Calculated properties

| Formula | Space group | System | Functional | ¹³C hyperfine tensor eigenvalue with the smallest absolute value [MHz] | Principal ¹³C hyperfine coupling constant of intermediate magnitude [MHz] | ¹³C hyperfine tensor eigenvalue with the largest absolute value [MHz] | Core spin-polarisation contribution to the ¹³C Fermi contact term [MHz] |
|---|---|---|---|---|---|---|---|
| 4H-SiC | P6₃mc | vacancy–Si defect pair (VC–SiC), 4H polytype, charge -1, spin 1/2, on the quasi-cubic site of C and the quasi-cubic site of C, about C1 symmetry, nucleus: C with 4 Si at 1.86 to 1.90 Å, 4.79 Å from the atom with the most spin | DFT-HSE06 | 10.2 | 10.4 | 15.9 | -1.67 |
| C | Fd-3m | substitutional Al atom (AlC), charge 0, spin 1/2, about C3v symmetry, nucleus: C with 3 C at 1.49 to 1.50 Å and 1 Al at 1.84 Å, with the most spin | DFT-HSE06 | 1.86 | 1.86 | 131 | -50.4 |